First-principles data

TaRuCu2 (space group P4/mmm)
functional: PBE
remark: without LO-TO splitting
highest Γ-point phonon frequency: 227 cm⁻¹

N3TaW2 (space group P-6m2, hexagonal), +1% biaxial strain in the (0001) plane
functional: PET-OMAD-S (machine-learned potential)
average volume per atom: 10.4 Å^3/atom

N2OTi2 (space group Cmc21, orthorhombic), +2.4% shear strain between [100] and [001]
functional: LDA
conduction-band effective mass: 0.93 m_0

Al2Cu (space group P-3m1, trigonal)
functional: PET-OMat-S (machine-learned potential)
lowest optical phonon frequency at Γ (imaginary shown as negative): 111.5 cm⁻¹